DFT results

rhombohedral KO$_{3}$RbSn$_{2}$ (space group R$\bar{3}$m, No. 166) by LDA (remark: doubtful: the cell and its end members may not have kept one structure) => mixing enthalpy with respect to R$\bar{3}$m Rb$_{2}$Sn$_{2}$O$_{3}$ and R$\bar{3}$m K$_{2}$Sn$_{2}$O$_{3}$ 2.665 meV atom⁻¹